crystal	space group	case	method	remark	result
Ga4Cu3IrSr2	P-4m2	neutral iridium self-interstitial, 30-atom cell, from the pure elements	N12	doubtful: it includes the strain energy of another functional's geometry	formation enthalpy 0.72 eV
Bi4ScSbTe9	Cm	lead substitutional on bismuth (site 3 of 4), 1 in 12	DFT-LDA	doubtful: it includes the strain energy of another functional's geometry	energy of substitution -0.01 eV
Al5IrTi	P4/mmm	silver substitutional on iridium, 1 in 4	r²SCAN-L	doubtful: it includes the strain energy of another functional's geometry	energy of substitution 3.31 eV
Ni3Pt3Hf2	P63/mmc	yttrium substitutional on hafnium (site 2 of 2), 1 in 12	r²SCAN+rVV10	-	electronic density of states near the Fermi level (within about 0.4 eV) 0.384 states/eV per atom
Cu2Co5Ru	P-6m2	manganese substitutional on cobalt (site 2 of 3), 5% Mn	DFT (PBEsol)	-	a 2.509 Å; lattice parameter c 16.41 Å; average distance from the impurity site to the 12 nearest atoms 2.497 Å; ΔV_atom/V_atom 0.425 %
Ga2TeSe4	I4/m	-	DFT (PBEsol)	-	bulk modulus B0 23 GPa
AgInSTe	Cc	(010) surface, 4.3 Å film	hybrid DFT (HSE06)	-	mean distance to the closest neighbouring atom 2.491 Å; vertical distance between the film's topmost and bottommost nuclei 2.708 Å; shortest interatomic distance 2.383 Å
D024 Pt3Ti	-	lutetium substitutional on titanium (site 2 of 2), 1 in 8	r²SCAN+SOC	-	electronic density of states near the Fermi level (within about 0.4 eV) 0.449 states/eV per atom
NbIr8	I4/mmm	neutral Nb-on-Ir antisite (next to 11 Ir and 1 Nb), 27-atom cell, Nb-rich	DFT (PBEsol)	-	formation enthalpy -1.36 eV
Ba3Si2As4(001) surface	C2/c	12.9 Å film	PET-OMat-S (machine-learned potential)	-	surface energy γ 0.29 J/m²
Sc3GaAl2N6	P-3m1	neutral Al-on-Ga antisite, 48-atom cell	DFT (r2SCAN)	-	calculated largest energy gap near the Fermi level 1.339 eV; calculated energy gap between occupied and unoccupied states 1.339 eV
NbRbCl6(11-20) surface	R-3	4.7 Å film	N12-SX	-	calculated energy band gap 3.74 eV